Computed values

1. rhombohedral CdCr2C in R3m: r2SCAN+rVV10 density of states within about 0.2 eV of the Fermi level 0.575 states/eV per atom, mean Fermi velocity 2.509 10⁵ m/s, spin polarisation near the Fermi level 0.83 %, largest spin moment on one atom 1.711 μB
2. cubic carbon dioxide in Pa-3: evGW0@PBEsol calculated smallest direct gap 11.21 eV
3. rhombohedral COSe in R3m, at 1 GPa: rVV10 hole mass (harmonic mean over directions) 1.888 m_e
4. cubic TlNaGeF6 in F-43m: DFT (PBEsol) static permittivity 8.2